Computed values

| Formula | Space group | Case | Method | Result |
|---|---|---|---|---|
| HSi$_2$O$_3$Br | P1, No. 1 | - | PBE with ACBN0's U's | mean U of the most electronegative anion's p shell by ACBN0 7.9 eV |
| Ru$_3$UB$_2$ | P6/mmm, No. 191 | - | r2SCAN | shear modulus 143 GPa; Young's modulus 362 GPa |
| ThP$_2$ | I4mm, No. 107 | - | r2SCAN | density 7.23 g/cm³; energy above competing phases 13 meV/atom; cohesive energy 5.49 eV/atom; states at Fermi level 0.36 per eV per atom |
| MnK$_2$S$_2$ | Ibam, No. 72 | - | HSE06 | calculated band gap 3.49 eV |
| IrRuEuAs$_2$ | P4/nmm, No. 129 | - | r2SCAN | net magnetic moment 0.00 μB per atom |
| LaB6 | Pm-3m | temperature: 3200 | PET-MAD | mean linear thermal expansion from 300 K to 3200 K in dynamics under a universal potential 9.3 10⁻⁶/K; largest less least expansion among the cell's axes, from 300 K to 3200 K, in dynamics under a universal potential 0.0 10⁻⁶/K |
| MnNiRb$_2$Cl$_6$ | P4/mmm, No. 123 | - | r²SCAN+U fit to orders | magnon bandwidth by the fit to orders 98 meV; Curie-Weiss temperature by the fit to orders -240 K; magnon speed by the fit to orders 12.1 km/s; mean-field Néel temperature by the fit to orders 315 K |
| Fe$_2$NiS$_4$ | Imma, No. 74 | - | r2SCAN | formation energy -0.54 eV per atom |
| ThFeBr$_6$ | P1, No. 1 | double counting: following, kelvin: 600 | PBEsol+DMFT at 600 K, paramagnetic | paramagnet's gap by DMFT 2.0 eV; paramagnet's largest lasting local moment along one axis by DMFT 3.9 μB; largest instantaneous local moment along one axis by DMFT 3.88 μB |
| Mn$_3$NaO$_6$H$_2$ | C2/m, No. 12 | - | r2SCAN | formation energy -1.80 eV per atom |
| calcite-type cadmium carbonate | - | - | DD-RSH-CAM with spin-orbit coupling | calculated band gap 6.83 eV |
| TiTlF$_4$ | C2/c, No. 15 | - | r²SCAN+rVV10 | volume 14.9 Å³ per atom |